According to r2SCAN with semicore states, an O atom (bonded to 2 In and 2 Zn at 1.95 to 2.20 Å) in a-In–Ga–Zn–O with cation ratio In:Ga:Zn = 5:1:3 (defect-free, melt-quenched sample 4) (remark: such values missed their lab check; a learned potential made the glass) has a ¹⁷O quadrupolar coupling constant C_Q of -1.78 MHz. At the r²SCAN level, an O atom (bonded to 1 In, 1 Ga and 1 Zn; 1.96 Å from the defect) at interstitial H (charge +1; as a hydroxyl; nearest metals In at 2.4 Å, In at 2.6 Å, In at 2.7 Å, Zn at 2.7 Å and In at 3.1 Å) in a-In–Ga–Zn–O with cation ratio In:Ga:Zn = 4:1:1 (remark: such values missed their lab check; a learned potential made the glass) shows a ¹⁷O quadrupolar coupling constant C_Q of 4.58 MHz and an asymmetry ηQ of the quadrupole coupling tensor of 0.82. At the r²SCAN level, an O atom (bonded to 2 In and 2 Ga at 1.85 to 2.49 Å) in amorphous InGaZnO4 cooled from the melt at 270 K/ps (defect-free, melt-quenched sample 5) (remark: such values missed their lab check; a learned potential made the glass) shows a ¹⁷O quadrupolar coupling constant C_Q of 3.26 MHz and an asymmetry ηQ of the quadrupole coupling tensor of 0.56. According to LAK on r2SCAN geometries, an O atom (bonded to 1 In and 2 Ga at 1.85 to 2.09 Å) in a-In–Ga–Zn–O with cation ratio In:Ga:Zn = 1:2:1 (defect-free, melt-quenched sample 4) (remark: such values missed their lab check; a learned potential made the glass) has a ¹⁷O quadrupolar coupling constant C_Q of 5.52 MHz. At the r²SCAN level, an O atom (bonded to 3 In and 1 Zn; 2.74 Å from the defect) at an O vacancy holding two H (charge 0; as two H on metals; the missing O was bonded to 1 In and 3 Zn; nearest metals Zn at 2.1 Å, Zn at 2.1 Å, Zn at 2.3 Å, In at 2.3 Å and Zn at 3.2 Å) in In-Zn-O in the amorphous phase (In:Zn at. ratio 1:3) (remark: such values missed their lab check; a learned potential made the glass) shows a ¹⁷O quadrupolar coupling constant C_Q of 2.68 MHz and an asymmetry ηQ of the quadrupole coupling tensor of 0.59. According to HSE06 on r2SCAN geometries, an O atom (bonded to 3 Ga at 1.85 to 1.89 Å) in amorphous Ga2O3 (defect-free, quenched sample 2) (remark: such values missed their lab check; a learned potential made the glass) has a ¹⁷O quadrupolar coupling constant C_Q of 5.58 MHz. According to HSE06 on r2SCAN geometries, an O atom (bonded to 2 In and 1 Ga; 3.25 Å from the defect) at interstitial H (charge +1; as a hydroxyl; nearest metals Ga at 2.3 Å, Ga at 2.4 Å, Ga at 2.6 Å, Zn at 2.7 Å and In at 2.7 Å) in amorphous In-Ga-Zn oxide (In:Ga:Zn = 2:2:1) (remark: such values missed their lab check; a learned potential made the glass) has a ¹⁷O quadrupolar coupling constant C_Q of 4.52 MHz. At the r²SCAN level, an O atom (neighbours Zn at 1.88 Å (which has 4 O), Zn at 1.92 Å (4 O), In at 2.27 Å (6 O), Zn at 2.47 Å (4 O); 2.57 Å from the defect) at an O vacancy holding one H (charge -1; as H on metal; the missing O was bonded to 4 Zn; nearest metals Zn at 1.1 Å, Zn at 1.6 Å, Zn at 2.2 Å, Zn at 3.2 Å and Zn at 3.3 Å) in a-In–Ga–Zn–O with cation ratio In:Ga:Zn = 1:1:4 (remark: such values missed their lab check; a learned potential made the glass; metals trap two of the electrons, and in HSE06 such forms are almost never as stable as charge +1; includes a lasting rearrangement of the glass) shows a ¹⁷O quadrupolar coupling constant C_Q of -1.09 MHz and an asymmetry ηQ of the quadrupole coupling tensor of 0.34. At the HSE06 on r2SCAN geometries level, an O atom (bonded to 3 Ga; 3.95 Å from the defect) at an O vacancy (charge +2; the missing O was bonded to 2 Ga and 2 Zn; nearest metals Ga at 2.2 Å, Ga at 2.4 Å, Zn at 2.5 Å, Zn at 2.7 Å and Ga at 3.0 Å) in Ga-Zn-O in the amorphous phase (Ga:Zn at. ratio 5:1) (remark: such values missed their lab check; a learned potential made the glass; includes a lasting rearrangement of the glass) shows a ¹⁷O quadrupolar coupling constant C_Q of 5.08 MHz. At the LAK on r2SCAN geometries level, an O atom (bonded to 3 In and 1 Zn at 1.95 to 2.47 Å) in amorphous In-Ga-Zn oxide (In:Ga:Zn = 3:1:1) (defect-free, quenched sample 1) (remark: such values missed their lab check; a learned potential made the glass) shows a ¹⁷O quadrupolar coupling constant C_Q of 2.00 MHz. According to HSE06 on r2SCAN geometries, an O atom (bonded to 3 In and 1 Zn at 1.96 to 2.41 Å) in In-Zn-O in the amorphous phase (In:Zn at. ratio 2:1) (defect-free, melt-quenched sample 1) (remark: such values missed their lab check; a learned potential made the glass) has a ¹⁷O quadrupolar coupling constant C_Q of 3.41 MHz. At the r²SCAN level, an O atom (bonded to 2 In, 1 Ga and 1 Zn; to 3 In and 1 Zn without the defect; 2.10 Å from the defect) at an O vacancy (charge +2; the missing O was bonded to 1 Ga and 2 Zn; nearest metals Zn at 2.0 Å, Ga at 2.1 Å, Zn at 2.3 Å, In at 3.5 Å and Ga at 3.6 Å) in amorphous In-Ga-Zn oxide (In:Ga:Zn = 4:2:3) (remark: such values missed their lab check; a learned potential made the glass) shows a ¹⁷O quadrupolar coupling constant C_Q of 3.21 MHz and an asymmetry ηQ of the quadrupole coupling tensor of 0.60. At the LAK on r2SCAN geometries level, an O atom (bonded to 1 In and 3 Zn; 3.79 Å from the defect) at an O vacancy holding two H (charge 0; as two H on metals; the missing O was bonded to 1 In and 3 Zn; nearest metals Zn at 2.0 Å, Zn at 2.1 Å, In at 2.4 Å, Zn at 2.6 Å and Zn at 2.6 Å) in In-Zn-O in the amorphous phase (In:Zn at. ratio 1:5) (remark: such values missed their lab check; a learned potential made the glass) shows a ¹⁷O quadrupolar coupling constant C_Q of -2.39 MHz. According to HSE06 on r2SCAN geometries, an O atom (bonded to 2 In and 1 Ga; 3.43 Å from the defect) at interstitial H (charge -1; as a hydroxyl; nearest metals In at 2.6 Å, Ga at 2.8 Å, Ga at 2.8 Å, In at 2.9 Å and Ga at 3.0 Å) in In-Ga-O in the amorphous phase (In:Ga at. ratio 3:1) (remark: such values missed their lab check; a learned potential made the glass; it may ionize in a larger cell; metals trap two of the electrons, and in HSE06 such forms are almost never as stable as charge +1; the sign means little, as η is near 1) has a ¹⁷O quadrupolar coupling constant C_Q of 4.23 MHz. At the r2SCAN with semicore states level, an O atom (bonded to 1 Ga and 2 Zn at 1.82 to 1.94 Å) in a-In–Ga–Zn–O with cation ratio In:Ga:Zn = 1:3:6 (defect-free, melt-quenched sample 4) (remark: such values missed their lab check; a learned potential made the glass) shows a ¹⁷O quadrupolar coupling constant C_Q of 4.68 MHz. At the LAK on r2SCAN geometries level, an O atom (bonded to 2 In and 1 Zn; 3.64 Å from the defect) at interstitial H (charge +1; as a hydroxyl; nearest metals In at 2.5 Å, In at 2.7 Å, In at 2.8 Å, Zn at 2.8 Å and In at 2.9 Å) in a-In–Ga–Zn–O with cation ratio In:Ga:Zn = 2:1:2 (remark: such values missed their lab check; a learned potential made the glass; includes a lasting rearrangement of the glass) shows a ¹⁷O quadrupolar coupling constant C_Q of 5.40 MHz. According to HSE06 on r2SCAN geometries, an O atom (bonded to 2 Ga and 1 Zn; to 1 In, 2 Ga and 1 Zn without the defect; 2.76 Å from the defect) at interstitial H (charge -1; as a hydroxyl; nearest metals Ga at 2.4 Å, In at 2.6 Å, Zn at 2.9 Å, Ga at 3.1 Å and Ga at 3.3 Å) in a-In–Ga–Zn–O with cation ratio In:Ga:Zn = 1:1:2 (remark: such values missed their lab check; a learned potential made the glass; metals trap two of the electrons, and in HSE06 such forms are almost never as stable as charge +1; includes a lasting rearrangement of the glass) has a ¹⁷O quadrupolar coupling constant C_Q of 4.54 MHz. At the LAK on r2SCAN geometries level, an O atom (bonded to 2 Ga and 1 Zn; 3.36 Å from the defect) at an O vacancy (charge 0; the missing O was bonded to 1 In and 1 Ga; nearest metals Ga at 1.6 Å, In at 1.7 Å, Ga at 2.8 Å, Zn at 3.0 Å and Ga at 3.7 Å) in a-In–Ga–Zn–O with cation ratio In:Ga:Zn = 1:4:1 (remark: such values missed their lab check; a learned potential made the glass) shows a ¹⁷O quadrupolar coupling constant C_Q of 5.65 MHz. According to HSE06 on r2SCAN geometries, an O atom (bonded to 1 Ga and 2 Zn; 2.78 Å from the defect) at an O vacancy holding two H (charge 0; as two H on metals; the missing O was bonded to 2 Ga and 1 Zn; nearest metals Ga at 1.7 Å, Zn at 1.9 Å, Ga at 2.9 Å, Zn at 3.4 Å and Zn at 3.6 Å) in Ga-Zn-O in the amorphous phase (Ga:Zn at. ratio 1:5) (remark: such values missed their lab check; a learned potential made the glass; includes a lasting rearrangement of the glass) has a ¹⁷O quadrupolar coupling constant C_Q of 4.16 MHz. According to LAK on r2SCAN geometries, an O atom (bonded to 1 In and 2 Ga; 3.36 Å from the defect) at an O vacancy (charge 0; the missing O was bonded to 2 In and 1 Ga; nearest metals In at 2.2 Å, In at 2.3 Å, Ga at 2.9 Å, In at 3.0 Å and Zn at 3.4 Å) in a-In–Ga–Zn–O with cation ratio In:Ga:Zn = 2:3:1 (remark: such values missed their lab check; a learned potential made the glass; it may ionize in a larger cell; the sign means little, as η is near 1) has a ¹⁷O quadrupolar coupling constant C_Q of -4.99 MHz. At the LAK on r2SCAN geometries level, an O atom (bonded to 2 Ga and 1 Zn; 3.65 Å from the defect) at interstitial H (charge -1; as a hydroxyl; nearest metals Ga at 2.4 Å, Ga at 2.5 Å, Ga at 2.5 Å, Ga at 2.7 Å and In at 3.3 Å) in amorphous In-Ga-Zn oxide (In:Ga:Zn = 1:3:2) (remark: such values missed their lab check; a learned potential made the glass; it may ionize in a larger cell; metals trap two of the electrons, and in HSE06 such forms are almost never as stable as charge +1) shows a ¹⁷O quadrupolar coupling constant C_Q of 3.62 MHz. According to LAK on r2SCAN geometries, an O atom (bonded to 2 In and 1 Ga; to 3 In and 1 Ga without the defect; 1.78 Å from the defect) at interstitial H (charge +1; as a hydroxyl; nearest metals Ga at 2.5 Å, Ga at 2.6 Å, Ga at 2.6 Å, In at 2.8 Å and In at 2.9 Å) in In-Ga-O in the amorphous phase (In:Ga at. ratio 2:1) (remark: such values missed their lab check; a learned potential made the glass) has a ¹⁷O quadrupolar coupling constant C_Q of -2.29 MHz. At the LAK on r2SCAN geometries level, an O atom (bonded to 3 Ga; 3.15 Å from the defect) at an O vacancy (charge 0; the missing O was bonded to 2 Ga and 2 Zn; nearest metals Ga at 1.4 Å, Ga at 1.6 Å, Zn at 2.3 Å, Zn at 2.8 Å and Zn at 2.9 Å) in Ga-Zn-O in the amorphous phase (Ga:Zn at. ratio 1:1) (remark: such values missed their lab check; a learned potential made the glass) shows a ¹⁷O quadrupolar coupling constant C_Q of 4.98 MHz. At the r²SCAN level, an O atom (bonded to 4 In at 2.17 to 2.29 Å) in In-Zn-O in the amorphous phase (In:Zn at. ratio 5:1) (defect-free, melt-quenched sample 2) (remark: such values missed their lab check; a learned potential made the glass) shows a ¹⁷O quadrupolar coupling constant C_Q of 2.71 MHz and an asymmetry ηQ of the quadrupole coupling tensor of 0.30.